DFT results

When the $\mathrm{Pt_{Pd}}$ defect in CsCl-type PdAl (1 out of 16) is calculated with PBEsol, the substitution energy E$_{sub}$ is -0.18 eV.

When Si substituting for As in Al4N2PAs [P3m1] (1 in 4) is calculated with LDA (remark: doubtful: it includes the strain energy of another functional's geometry), the substitution energy E$_{sub}$ is 1.17 eV.